First-principles data

At the r2SCAN+U+rVV10 level, K3Mn2Cl9 (C2/c) shows a distance to the convex hull of 35 meV atom⁻¹ and a density ρ of 2.53 g/cm³.